DFT results

1. RbBiW2O8 (space group C2/c, No. 15): r2SCANh computed direct band gap 3.94 eV, computed band gap with SOC 3.55 eV, density 7.88 g/cm^3, energy above the convex hull of competing phases -13 meV per atom
2. HgHf(PO4)2 (space group C2/m, No. 12): HSE06 computed direct band gap 5.17 eV, density 5.03 g/cm^3, energy above the convex hull of competing phases -21 meV per atom
3. LaAuO (space group P4/nmm, No. 129): PBE computed direct band gap 0.74 eV
4. SrCuN (space group I4/mmm, No. 139): HSE06 computed direct band gap 1.08 eV, density 4.94 g/cm^3, energy above the convex hull of competing phases 8 meV per atom
5. Na2FeGeS4 (space group I-4, No. 82): HSE06 computed direct band gap 2.85 eV
6. K2NaSb (space group P6_3/mmc, No. 194): PBE computed direct band gap 0.40 eV
7. K2ThF6 (space group P-62m): PBE0 computed direct band gap 9.72 eV, density 4.84 g/cm^3, energy above the convex hull of competing phases -16 meV per atom; vs measured: density = 4910 kg/m³, or 4.91 g/cm³ (hexagonal)
8. CaAlGeH (space group R-3m, No. 166): HSE06 computed direct band gap 1.26 eV